Simulation summary

When CoPt5 [Cmmm] is calculated with EAM (force field), the bulk modulus K is 287 GPa. When IrPb2 [#225] (lattice fixed to that of IrSn2) is calculated with rev-vdW-DF2, the density of states within about 0.2 eV of the Fermi energy is 0.379 states/eV per atom and the mean Fermi velocity ⟨vF⟩ is 8.329 10⁵ m/s. When K2NiF4-type Ca2SiO4 (at 8 GPa) is calculated with HSE06, the (V − V0)/V0 is -4.068 %. We ran r²SCAN on NbV2P [#63] (-2% equibiaxial strain in (001)) and found that its V/N is 13.7 Å3/atom.